Computed values

Calculations on a defect pair of Al on a lattice site and an interstitial Co atom in Si (charge 0, spin 1, about C3v symmetry, nucleus: Si with 3 Si at 2.35 Å, 1 Al at 2.47 Å and 1 Co at 2.70 Å, 2.7 Å from the atom with the most spin, mean of 3 alike) with r2SCAN on HSE06 geometries yield a local spin population from Voronoi analysis of 0.015 electrons. Calculations on a substitutional W impurity at the Si site in 4H-SiC (4H polytype, charge +1, spin 1/2, on the quasi-cubic site of Si, about Cs symmetry, nucleus: C with 3 Si at 1.89 to 1.91 Å and 1 W at 2.01 Å, 2.01 Å from the atom with the most spin) with r2SCAN on HSE06 geometries yield a local spin population from Voronoi analysis of 0.028 electrons.